compound	space group	system	theory	remark	surface formation energy [J m-2]
TlBa2F5(11-20) slab	R3m	-	r2SCAN+rVV10	-	0.43
In4Al5Sb9(211) slab	I-4m2	-	r2SCAN+rVV10	may be polar	0.78
CaBi4Si3O13	P63	(10-12) surface	DFT-r2SCAN	may be polar	0.90
ordered Mg0.5Zn0.5Se2(001) slab	P21/c	-	DFT-r2SCAN	-	0.31
Ti2Mo2Ru(105) slab	I4/mmm	-	DFT-r2SCAN	-	2.74
WReBe4(0001) slab	P63mc	-	DFT-r2SCAN	-	3.12
Li3BiZn2O6(2-1-14) slab	P3112	-	r2SCAN+rVV10	-	0.99
Ba2P2S6	P-1	(101) surface	r2SCAN+rVV10	-	0.33
AlB2-type yttrium disilicide(21-30) slab	-	-	DFT (LDA)	-	0.87
La3Ni2PtAl3(21-31) slab	P-62m	NSP calculation	DFT-r2SCAN	-	1.18
BiTeI	P3m1	(11-20) surface	r2SCAN+D4	-	0.42
AgInGeS4(001) slab	Pna21	-	DFT-r2SCAN	-	0.44
TiV4MnRu2(203) slab	P4/mmm	-	DFT-r2SCAN	-	2.90
ordered Ti2In0.5Al0.5N(101) slab	Pmmn	-	DFT-r2SCAN	-	1.67
ordered CaHf0.25Ti0.75O3(001) slab	P21/c	-	DFT-r2SCAN	-	1.30
Na8Bi7SbO24	R3	(0001) surface	DFT-r2SCAN	-	0.30
PbVO3	P4mm	(212) surface	DFT-r2SCAN	may be polar	0.74
Li3In2AlTe6	I-42d	(103) surface	r2SCAN+rVV10	-	0.47
Cu4ZnGa2GeS8(102) slab	P-42m	-	r2SCAN+rVV10	-	0.79
YZr3N4(100) slab	Pm-3m	-	DFT-r2SCAN	-	1.37
Ti4Ge3(100) slab	I-43d	-	DFT-PBEsol	-	2.01
ThCo(0001) slab	R-3m	-	r2SCAN+rVV10	-	0.86
Sr8CrSn7O24(1-10) slab	P-1	-	DFT-r2SCAN	may be polar	1.40
ordered LiBa0.5Sr0.5Sb(01-11) slab	P-3m1	-	DFT-r2SCAN	may be polar	0.75
SnONH(11-20) slab	R3m	-	r2SCAN+rVV10	-	1.56
ScCo2P2(103) slab	I4/mmm	-	DFT-r2SCAN	-	1.44
La12W4O25Cl10(010) slab	P1	-	r2SCAN+rVV10	-	0.66
YPbGe	Cmcm	(010) surface	DFT-r2SCAN	-	0.41
Sc3Fe5Co(0001) slab	P-3m1	-	DFT-r2SCAN	-	2.22
MgPt4Ga(116) slab	I4/mmm	-	DFT-r2SCAN	-	1.39
NaGeP(10-13) slab	P63mc	-	r2SCAN+rVV10	may be polar	0.84
CaZrO3	R3c	(10-14) surface	DFT-r2SCAN	-	1.47